Crystal & System & Functional & Remark & Distance from the sheet's mid-plane [Å] \\
\hline
one Zn atom on free-standing monolayer 1H-MoS$_{2}$ with O substituting both S atoms of one column & as adsorbed & r²SCAN+rVV10 & this method missed its lab check & 3.51 \\